Calculated properties

formula, system, method, remark, result
pristine W(110), "bis(cyclopentadienyl)dimethylhafnium adsorbed on a full inhibitor layer of pyridine (bound by pyridine → C5H4N* + ½ H2; 4.7 per nm²), less one molecule per cell,, in-plane cell area 1.48 nm²", transition-state theory on r2SCAN+rVV10, not checked against measurements; with estimated vibrations, "Arrhenius activation energy for molecular desorption (250 °C) 1.14 eV; log10 of the pre-exponential factor for molecular desorption in s⁻¹ at 250 °C 17.8; 150 °C rate constant for desorption as the intact molecule, as log10(k/s⁻¹) 4.2; 250 °C rate constant for desorption as the intact molecule, as log10(k/s⁻¹) 6.8; 350 °C rate constant for desorption as the intact molecule, as log10(k/s⁻¹) 8.6"
amorphous HfO2 with 6.7 OH per 100 Å² of surface, "acetic acid adsorbed, in-plane cell area 1.19 nm²", transition-state theory on r2SCAN+rVV10, not checked against measurements; one patch of a glass that a learned potential made, "Arrhenius activation energy for molecular desorption (250 °C) 1.26 eV; log10 of the pre-exponential factor for molecular desorption in s⁻¹ at 250 °C 17.5; 150 °C rate constant for desorption as the intact molecule, as log10(k/s⁻¹) 2.5; 250 °C rate constant for desorption as the intact molecule, as log10(k/s⁻¹) 5.4; 350 °C rate constant for desorption as the intact molecule, as log10(k/s⁻¹) 7.3; 450 °C rate constant for desorption as the intact molecule, as log10(k/s⁻¹) 8.7"
amorphous SiO2 with 4.1 OH per 100 Å² of surface, "hexamethyldisilazane adsorbed, in-plane cell area 1.45 nm²", transition-state theory on r2SCAN+rVV10, not checked against measurements; one patch of a glass that a learned potential made; the reference surface relaxed to a lower form; the slab has a lower form, "Arrhenius activation energy for molecular desorption (250 °C) 1.03 eV; log10 of the pre-exponential factor for molecular desorption in s⁻¹ at 250 °C 18.8; 150 °C rate constant for desorption as the intact molecule, as log10(k/s⁻¹) 6.6; 250 °C rate constant for desorption as the intact molecule, as log10(k/s⁻¹) 8.9; 350 °C rate constant for desorption as the intact molecule, as log10(k/s⁻¹) 10.5; 450 °C rate constant for desorption as the intact molecule, as log10(k/s⁻¹) 11.6"
amorphous Al2O3 with 7.2 OH per 100 Å² of surface, "tricarbonyl(2,3-dimethylbutadiene)ruthenium adsorbed, in-plane cell area 1.11 nm²", transition-state theory on optB88-vdW//r2SCAN+rVV10, not checked against measurements; one patch of a glass that a learned potential made; the slab has a lower form, "Arrhenius activation energy for molecular desorption (250 °C) 1.02 eV; 150 °C rate constant for desorption as the intact molecule, as log10(k/s⁻¹) 6.0; 250 °C rate constant for desorption as the intact molecule, as log10(k/s⁻¹) 8.4; 350 °C rate constant for desorption as the intact molecule, as log10(k/s⁻¹) 9.9; 450 °C rate constant for desorption as the intact molecule, as log10(k/s⁻¹) 11.0"
bare Ru(0001), "tetrakis(dimethylamido)hafnium adsorbed on a full inhibitor layer of chlorotrimethylsilane (bound by SiMe3Cl → SiC3H8Cl* + ½ H2; 1.9 per nm²), less one molecule per cell,, 1.57 nm² cell", transition-state theory on rev-vdW-DF2//r2SCAN+rVV10, "not checked against measurements; the inhibitors move aside, over an unknown barrier; the reference layer relaxed to a lower form; with estimated vibrations", "Arrhenius activation energy for molecular desorption (250 °C) 1.70 eV; 150 °C rate constant for desorption as the intact molecule, as log10(k/s⁻¹) 3.3; 250 °C rate constant for desorption as the intact molecule, as log10(k/s⁻¹) 7.2; 350 °C rate constant for desorption as the intact molecule, as log10(k/s⁻¹) 9.8"
a-Si3N4 surface bearing 4.3 NH2 groups and 4.3 NH groups per nm², "(2,4-dimethylpentadienyl)(ethylcyclopentadienyl)ruthenium adsorbed on a full inhibitor layer of butanal (bound by butanal → C4H8O*; 0.9 per nm²), in-plane cell area 1.16 nm²", transition-state theory on r2SCAN+rVV10, not checked against measurements; crowded by its periodic images; one patch of a glass that a learned potential made; the slab has a lower form; with estimated vibrations, "Arrhenius activation energy for molecular desorption (250 °C) 0.92 eV; log10 of the pre-exponential factor for molecular desorption in s⁻¹ at 250 °C 18.9; 150 °C rate constant for desorption as the intact molecule, as log10(k/s⁻¹) 7.9; 250 °C rate constant for desorption as the intact molecule, as log10(k/s⁻¹) 10.0; 350 °C rate constant for desorption as the intact molecule, as log10(k/s⁻¹) 11.4"
pristine Mo(110), "MoO2Cl2 adsorbed on a full inhibitor layer of 1,3-dimethylimidazol-2-ylidene (bound by IMe → C5H7N2* + ½ H2; 2.6 per nm²), less one molecule per cell,, in-plane cell area 1.54 nm²", transition-state theory on rev-vdW-DF2//r2SCAN+rVV10, not checked against measurements; its electronic state is in doubt; with estimated vibrations, "Arrhenius activation energy for molecular desorption (400 °C) 4.65 eV; 250 °C rate constant for desorption as the intact molecule, as log10(k/s⁻¹) -26.7; 400 °C rate constant for desorption as the intact molecule, as log10(k/s⁻¹) -16.6; 550 °C rate constant for desorption as the intact molecule, as log10(k/s⁻¹) -10.3"
AlN(0001) with 0.75 ML NH2 + 0.25 ML NH3 on the surface Al atoms, "bis(acetylacetonato)dioxomolybdenum adsorbed, in-plane cell area 1.00 nm²", transition-state theory on rev-vdW-DF2//r2SCAN+rVV10, not checked against measurements; crowded by its periodic images; the polar slab has an unscreened field, "Arrhenius activation energy for molecular desorption (250 °C) 0.79 eV; 150 °C rate constant for desorption as the intact molecule, as log10(k/s⁻¹) 9.6; 250 °C rate constant for desorption as the intact molecule, as log10(k/s⁻¹) 11.4; 350 °C rate constant for desorption as the intact molecule, as log10(k/s⁻¹) 12.6"
clean TiN(100), "tricarbonyl(2,3-dimethylbutadiene)ruthenium adsorbed on a full inhibitor layer of 3-hexyne (bound by hexyne → C6H9* + ½ H2; 2.8 per nm²), less one molecule per cell,, in-plane cell area 1.78 nm²", transition-state theory on r2SCAN+rVV10, "not checked against measurements; its electronic state is in doubt; the adsorbed precursor has a lower state, perhaps behind a barrier; with estimated vibrations", "Arrhenius activation energy for molecular desorption (250 °C) 0.95 eV; log10 of the pre-exponential factor for molecular desorption in s⁻¹ at 250 °C 20.4; 150 °C rate constant for desorption as the intact molecule, as log10(k/s⁻¹) 9.1; 250 °C rate constant for desorption as the intact molecule, as log10(k/s⁻¹) 11.2; 350 °C rate constant for desorption as the intact molecule, as log10(k/s⁻¹) 12.7"
pristine Cu(111), "MoOF4 adsorbed, in-plane cell area 0.88 nm²", transition-state theory on rev-vdW-DF2//r2SCAN+rVV10, this method missed its lab check on desorption, "Arrhenius activation energy for molecular desorption (250 °C) 0.44 eV; 150 °C rate constant for desorption as the intact molecule, as log10(k/s⁻¹) 11.0; 250 °C rate constant for desorption as the intact molecule, as log10(k/s⁻¹) 12.0; 350 °C rate constant for desorption as the intact molecule, as log10(k/s⁻¹) 12.7; 450 °C rate constant for desorption as the intact molecule, as log10(k/s⁻¹) 13.1"